DFT results

At the r²SCAN level, the Al adatom on Al/Zr-terminated L12 Al3Zr(111) (ideal cut) (remark: not checked against measurements; uses lower magnetic states in which it wasn't relaxed) shows a Vineyard prefactor of 14 THz and an absolute value of the transition-state imaginary frequency of 1.3 THz.
At the r²SCAN level, the Si adatom on a C54 TiSi$_{2}$(111) slab terminated by Si atoms (top atoms shifted to the lowest form found in the cut's own cell, with a the shortest axis and c the longest) (remark: not checked against measurements; a lower path may exist; the path runs obliquely to this direction) shows a Vineyard attempt frequency along [$\bar{1}$10] of 3.7 THz and a TS imaginary frequency, magnitude, [$\bar{1}$10] direction of 3.6 THz.
According to r²SCAN, the Rh vacancy on the Al-terminated (210) surface of CsCl-type RhAl (unreconstructed, termination with the lowest surface energy) (remark: not checked against measurements) has a Vineyard attempt frequency along [001] of 110 THz and a TS imaginary frequency, magnitude, [001] direction of 2.4 THz.
At the r²SCAN level, the Au vacancy on Al-terminated P21/m AuAl(001) (ideal cleavage, energetically preferred termination, indexed in the cell with β = 92°) (remark: not checked against measurements; its lowest form is Au vacancy plus Al on Au's site plus Au on Al's site; a lower path may exist; may depend on the cell's size; this ideal face wouldn't be stable in equilibrium) shows a Vineyard attempt frequency along [010] of 0.79 THz and a TS imaginary frequency, magnitude, [010] direction of 0.9 THz.
At the r²SCAN level, the Al atom adsorbed on Al/Cu-terminated CuAl(100) (C2/m phase) (ideal cleavage, energetically preferred termination, indexed in the cell with β = 125°) (remark: not checked against measurements; this ideal face wouldn't be stable in equilibrium) shows a Vineyard attempt frequency along [0$\bar{1}$0] of 4.4 THz and a TS imaginary frequency, magnitude, [0$\bar{1}$0] direction of 1.2 THz.
At the r²SCAN level, the Ru vacancy on Ru/Si-terminated Pnma Ru2Si(010) (unreconstructed surface) (remark: not checked against measurements; a lower path may exist; may include the magnetism of the slab's underside; uses lower magnetic states in which it wasn't relaxed; this ideal face wouldn't be stable in equilibrium) shows a Vineyard hopping prefactor ν across [100] of 53 THz and a magnitude of the imaginary mode frequency at the saddle point for the hop across [100] of 2.0 THz.
At the r²SCAN level, the Si atom adsorbed on the mixed Si–Ti termination of FeB-type TiSi(001) (unreconstructed, termination with the lowest surface energy) (remark: not checked against measurements; this ideal face wouldn't be stable in equilibrium) shows a Vineyard hopping prefactor ν across [010] of 13 THz and a magnitude of the imaginary mode frequency at the saddle point for the hop across [010] of 3.5 THz.
At the r²SCAN level, the Si vacancy on Si-terminated fluorite CoSi2(311) (ideal cut, lowest-energy termination) (remark: not checked against measurements; the vibrations may not be converged with the k-points; a lower path may exist; this ideal face wouldn't be stable in equilibrium) shows a Vineyard hopping prefactor ν across [0$\bar{1}$1] of 3.6 THz.
At the r²SCAN level, the Si adatom on the Si-terminated (210) surface of CsCl-type RuSi (unreconstructed, termination with the lowest surface energy) (remark: not checked against measurements; this ideal face wouldn't be stable in equilibrium) shows a Vineyard hopping prefactor ν across [001] of 62 THz and a magnitude of the imaginary mode frequency at the saddle point for the hop across [001] of 3.5 THz.
According to r²SCAN, the Al adatom on fcc Al(331) (unreconstructed surface) (remark: not checked against measurements) has a Vineyard attempt frequency along [$\bar{1}$10] of 3.9 THz and a TS imaginary frequency, magnitude, [$\bar{1}$10] direction of 1.6 THz.
According to r²SCAN, the Al adatom on Al/Ru-terminated Os2Al3-type Ru2Al3(112) (ideal cut, lowest-energy termination) (remark: not checked against measurements; a lower path may exist; uses lower magnetic states in which it wasn't relaxed; this ideal face wouldn't be stable in equilibrium) has a Vineyard hopping prefactor ν across [$\bar{1}$10] of 38 THz and a magnitude of the imaginary mode frequency at the saddle point for the hop across [$\bar{1}$10] of 2.5 THz.
According to r²SCAN, the Al adatom on Al/Cu-terminated D513 Cu2Al3(11-20) (unreconstructed surface) (remark: not checked against measurements; this ideal face wouldn't be stable in equilibrium) has a Vineyard attempt frequency along [001] of 21 THz and a TS imaginary frequency, magnitude, [001] direction of 3.1 THz.